First-principles data

When tetragonal RbBa2Ta3O10 (P4/mmm) is calculated with hybrid DFT (HSE06), the calculated band-gap energy is 3.45 eV.
When monoclinic BaB2S4 (Cc) is calculated with hybrid DFT (HSE06), the calculated band-gap energy is 3.68 eV.
When trigonal LiGeReO6 (P312) is calculated with hybrid DFT (HSE06), the calculated band-gap energy is 2.71 eV.
When rhombohedral SrPbHf2O6 (R3) is calculated with DD-r²SCANH with spin-orbit coupling, the calculated band-gap energy is 4.83 eV.